Computed values

With DFT (r2SCAN), we obtain for Mn$_2$BiO$_5$(001) (Pbam) a surface energy of 0.87 J m⁻².
With the study of doping limits (r2SCAN+rVV10, against HSE06's band edges), we obtain for In$_2$ZnCu$_2$S$_5$ (Cm) an n-type doping limit (E$_{CBM}$ − E$_F$) of 0.30 eV, a p-type doping limit relative to the valence band maximum of 0.09 eV and a lower of the n-type and p-type doping limits of 0.09 eV.